Computed values

Calculations on BaSrTi2O6 (Fm-3m) with DFT (PBE) (remark: doubtful: it includes the strain energy of another functional's geometry) yield an enthalpy of mixing ΔH_mix from the I4/mcm end members SrTiO3 and BaTiO3 of 6.403 meV per atom.